First-principles data

Compound, Symmetry, Case, Theory, "d_min(Ca–As), q = 0 [Å]", Displacement of Ca from the lattice site in charge state 0 [Å], "d_min(Ca–As), q = -1 [Å]", Displacement of Ca from the lattice site in charge state -1 [Å]
Al8SbAs7, F-43m, "Ca on Al's site, an ordered alloy, on the 16e site with 4 As neighbours at a mean 2.48 Å", DD-RSH-CAM, 2.79, 0.21, 2.76, 0.03